Computed values

Crystal & Symmetry & Functional & Result \\
\hline
Sr3Mg4Sn4 & Immm & r2SCAN & DOS at the Fermi level (SOC included) 0.13 per eV per atom \\
GdY2Mg3HgAl2 & Amm2 & r2SCAN & DOS at the Fermi level (SOC included) 0.44 per eV per atom \\
intermetallic Ca$_3$RhIn$_3$Sn$_2$ & P-62m, no. 189 & r2SCAN & DOS at the Fermi level (SOC included) 0.63 per eV per atom \\
intermetallic Sr$_2$Au$_2$Zn$_3$ & C2/m, no. 12 & r2SCAN & DOS at the Fermi level (SOC included) 0.51 per eV per atom \\
intermetallic Ta$_2$Nb$_2$Mo$_3$ & R-3m, no. 166 & r2SCAN & DOS at the Fermi level (SOC included) 0.80 per eV per atom \\
intermetallic W$_8$Mo & I4/mmm, no. 139 & r2SCAN & DOS at the Fermi level (SOC included) 0.36 per eV per atom \\
barium platinum silicide BaPt$_6$Si$_4$ & P1, no. 1 & r2SCAN & DOS at the Fermi level (SOC included) 0.33 per eV per atom \\
silver gallium telluride (AgGaTe$_2$) & R3m, no. 160 & r2SCAN+rVV10 & DOS at the Fermi level (SOC included) 0.14 per eV per atom \\
intermetallic Sr$_4$Cu$_2$Au$_5$ & P2/m, no. 10 & r2SCAN & DOS at the Fermi level (SOC included) 0.31 per eV per atom \\
Zr$_4$C$_2$SbP & P-6m2, no. 187 & r2SCAN & DOS at the Fermi level (SOC included) 0.54 per eV per atom \\
intermetallic Ta$_2$Mo$_{13}$ & P-1, no. 2 & r2SCAN & DOS at the Fermi level (SOC included) 0.46 per eV per atom \\
intermetallic HfZr$_6$Zn$_2$ & P-1, no. 2 & r2SCAN & DOS at the Fermi level (SOC included) 1.02 per eV per atom; cohesive energy with SOC 4.76 eV atom⁻¹ \\
intermetallic SrIrGa$_3$ & Cmcm, no. 63 & r2SCAN & DOS at the Fermi level (SOC included) 0.41 per eV per atom \\
lead aluminum tin sulfide Pb$_2$AlSnS$_5$ & Cmc2$_1$, no. 36 & r2SCAN & DOS at the Fermi level (SOC included) 0.27 per eV per atom \\
Pu3BiH3 & Pm-3n & r2SCAN & DOS at the Fermi level (SOC included) 0.80 per eV per atom \\
intermetallic TiCuZnSn & Pmmm, no. 47 & r2SCAN & DOS at the Fermi level (SOC included) 0.40 per eV per atom \\